Computed values

According to PBEsol, a (010) slab of Cd$_3$HgTe$_4$ (#8) (4.6 Å thick film) has a surface energy of 0.20 J/m².

At the LDA level, a Sb substitutional on Bi in Cu$_2$Bi$_2$Al$_2$S$_3$Cl$_8$ (#176) (sublattice concentration 1/4) (remark: doubtful: it includes the strain energy of another functional's geometry) shows a substitution energy of 0.31 eV.

According to WC, a Cl substitutional on S in a sheet of HfSnS$_2$Se$_2$ (with 25% chlorine) has a density of states within about 0.4 eV of the Fermi level of 0.184 states/eV per atom.

At the PET-OMat-S (machine-learned potential) level, a neutral Zr-site vacancy in CrB-type zirconium monosilicide (24-site supercell, μ_Si at the Si-rich limit) shows a defect formation energy of 1.84 eV.

At the WC level, InAlO$_3$ (#160) shows a mean electron mass of 0.27 electron masses.

According to r2SCAN+rVV10, a (110) slab of MoSi2-type Hf$_2$Cu (#139) (11.0 Å thick film) has a density of states within about 0.2 eV of the Fermi level of 0.863 states/eV per atom.

According to PBE, a (001) slab of HfTi$_4$N$_5$ (#71) (22.7 Å thick film) (remark: doubtful: it includes the strain energy of another functional's geometry) has a surface energy of 2.61 J/m².

According to MACE-MPA-0 (machine-learned potential), a neutral O self-interstitial in Hf$_3$ZrO$_8$ (#121) (24-atom simulation cell, with respect to the elemental phases) has a defect formation energy of 2.18 eV.

According to LDA, a neutral Sb-on-Se antisite (site 2 of 4) in Bi3Sb3Se4S2 (P3m1) (36-atom cell) has a density of states within about 0.4 eV of the Fermi level of 0.203 states/eV per atom.

According to SevenNet-l3i5 (machine-learned potential), a (11-20) slab of Ge$_2$SiC (#160) (7.1 Å thick film) has a surface energy of 0.72 J/m².

At the PBE level, the (100) surface of CaNi2Si2 (I4/mmm) (8.0 Å film) shows a mean distance to the nearest neighbour of 2.407 Å, a distance between the film's outermost nuclei of 6.204 Å and a shortest distance between two atoms of 2.241 Å.

According to PBE+D3(BJ), In$_2$SeS (#6) has an energy of formation of -0.53 eV per atom.

According to r2SCAN, Hf$_3$ZrC$_2$N$_2$ (#25) has a density of states within about 0.4 eV of the Fermi level of 0.195 states/eV per atom.

According to PBEsol, a neutral O-site vacancy (site 1 of 2) in Na$_5$ReO$_6$ (#12) (36-atom simulation cell, with respect to the elemental phases) (remark: doubtful) has a defect formation energy of 4.63 eV.

At the PBEsol level, the (110) surface of W (Im-3m) (13.4 Å film) shows a surface energy of 3.54 J/m². Measurements on W (Im-3m) find a mean surface energy of 2.8 J/m² (crystal-vapor).

At the PBE+D3(BJ) level, a (11-20) slab of InGaPAs (#160) (8.1 Å thick film) shows a computed smallest direct gap of 1.401 eV.

According to HSE06+D3(BJ)-ATM, a neutral O vacancy (site 6 of 6) in CdZn5O6 (P3m1) (36-atom cell) has a computed widest gap near the Fermi level of 0.953 eV and a computed gap between filled and empty levels of 0.953 eV.

At the vdW-DF level, neutral interstitial F in stishovite (silicon(IV) oxide) (#136) ((001) biaxial strain ε = +1.2%, 24-atom cell, Si-rich limit) (remark: doubtful: it includes the strain energy of another functional's geometry) shows a defect formation energy of 5.21 eV.

At the r2SCAN level, In$_2$O$_3$ (diindium trioxide) (#60) shows a mean electron mass of 0.17 electron masses. In experiments on In2O3 (Ia-3), the electron mass is 0.3 m_e (crystalline).

At the PBE+D3(BJ) level, a P substitutional on S (site 1 of 4) in Ta$_3$NbS$_8$ (#25) (sublattice concentration 1/16) (remark: doubtful) shows a density of states within about 0.4 eV of the Fermi level of 0.626 states/eV per atom.

At the LDA level, a (001) slab of WMo (#74) (9.0 Å thick film) (remark: doubtful) shows a density of states within about 0.2 eV of the Fermi level of 0.891 states/eV per atom.

According to HSE06@PBE, a (010) slab of YTlBr$_4$ (#65) (10.5 Å thick film) has a computed smallest direct gap of 4.559 eV.

According to HSE06@PBE, a (11-20) slab of LaYO$_3$ (lanthanum yttriate) (#156) (7.6 Å thick film) has an ionization potential of 5.34 eV.

At the SCAN level, rock-salt tantalum(IV) carbide shows a density of states within about 0.2 eV of the Fermi level of 0.306 states/eV per atom and a mean Fermi velocity of 9.910 10⁵ m/s.

According to MACE-MPA-0 (machine-learned potential), RuCoSi$_4$ (#12) has a volume of 13.9 Å³ per atom.

At the PBE level, SrBa$_2$F$_6$ (#164) shows a volume of 19.7 Å³ per atom.

At the RPBE+SOC level, a (110) slab of Pt (platinum) (12.5 Å thick film) shows a density of states within about 0.2 eV of the Fermi level of 1.661 states/eV per atom.

According to SevenNet-0 (machine-learned potential), a (010) slab of InGaN$_2$ (#26) (17.5 Å thick film) has a surface energy of 1.20 J/m².

According to r2SCAN, LaNi$_2$Pt$_3$ (#65) has a net moment of 0.26 μB per atom.

According to PBEsol, a (10-10) film of ZrN (about 8 Å thick) has a density of states within about 0.2 eV of the Fermi level of 0.384 states/eV per atom.

According to PBE, Si$_3$CGe$_2$ (#119) (remark: doubtful: it includes the strain energy of another functional's geometry) has an energy of formation of 0.31 eV per atom.

According to r2SCAN, the (001) surface of Na2Be2O3 (P21/c) (4.9 Å film) has a mean distance to the nearest neighbour of 1.761 Å, a distance between the film's outermost nuclei of 4.080 Å and a shortest distance between two atoms of 1.526 Å.